Computed values

Crystal  Space group  Functional  Remark  Result
spinel ZnNi2O4  -  DFT-PBEsol  -  unit-cell edge length a 8.159 angstrom; density 6.036 g/cm^3; ⟨dNN⟩ 1.939 angstrom; shortest Zn–X distance (X in the first shell) 1.958 angstrom; longest Zn–X distance (X = first-shell neighbor) 1.958 angstrom
InSc5Al2N8  I-4m2  PET-OMat-S (machine-learned potential)  without LO-TO splitting  highest Γ-point phonon frequency 620 cm-1